Computed values

## Pt5ZnSi (P4/mmm)
r2SCAN+SOC results
E_form: -0.49 eV/atom